Calculated properties

* amorphous SnO2, Ge on Sn's site, mean over sites: HSE06 (remark: this method failed its lab check; a learned potential made the glass; the carrier often lies away from the defect) (+/0) level relative to the valence band maximum 0.89 eV, (+/0) level's depth below the conduction band minimum 1.42 eV